Simulation summary

YIr₅ [No. 191] | PBEsol | formation enthalpy: -0.22 eV atom⁻¹